Q: What does r²SCAN give for CoPtBe₂ (#225)?
A: The minimum over directions of the r2SCAN phonon-limited resistivity ρ at 300 K is 2.94 micro-ohm cm, the resistivity ratio of the least conductive to the most conductive direction at the r2SCAN level is 1, the phonon-limited resistivity at 77 K from the Ziman formula (r2SCAN) is 0.31 micro-ohm cm, the r2SCAN phonon-limited TCR at 300 K is 0.431 % per K, the electron transport lifetime τ_tr at 300 K (Drude model, r2SCAN) is 38.3 fs and the unscreened plasma frequency ω_p from the r²SCAN functional is 6.59 eV.

Q: What does r²SCAN give for YThSbTe (#123)?
A: The minimum over directions of the r2SCAN phonon-limited resistivity ρ at 300 K is 31.04 micro-ohm cm, the resistivity ratio of the least conductive to the most conductive direction at the r2SCAN level is 1.08, the phonon-limited resistivity at 77 K from the Ziman formula (r2SCAN) is 7.11 micro-ohm cm, the r2SCAN phonon-limited TCR at 300 K is 0.342 % per K, the electron transport lifetime τ_tr at 300 K (Drude model, r2SCAN) is 6.1 fs and the unscreened plasma frequency ω_p from the r²SCAN functional is 4.93 eV.